Simulation summary

formula & symmetry & system & theory & DMFT magnetic-ion character of the band-edge states (lesser of the two edge values, 0 if there is no gap or a broad band defines it) [%] \\
\hline
potassium barium manganese phosphide (KBaMn4P4) & P4/mmm & double counting: fixed, kelvin: 600 & PBEsol+DMFT at 600 K with a fixed double counting & 0.0 \\
lanthanum chromium oxide (LaCrO3) & Pnma & double counting: following, kelvin: 600 & PBEsol+DMFT at 600 K & 76 \\
iron oxide (FeO2) & P-31m & double counting: following, kelvin: 600 & PBEsol+DMFT at 600 K & 0.0 \\
potassium sodium titanium oxide (KNaTi2O4) & R-3m & u: 5.1, double counting: following, kelvin: 600 & PBEsol+DMFT at 600 K with U = 5.1 eV & 0.0 \\
copper cobalt iodide (Cu2CoI4) & I-42m & double counting: following, kelvin: 600 & PBEsol+DMFT at 600 K & 9 \\
rhombohedral CuFeO2 & - & double counting: following, kelvin: 600 & PBEsol+DMFT at 600 K & 15 \\
TiSeI & P3m1 & double counting: following, kelvin: 600 & PBEsol+DMFT at 600 K & 0.0 \\
calcium vanadium oxide (CaVO3) & Imma & double counting: following, kelvin: 600 & PBEsol+DMFT at 600 K & 0.0 \\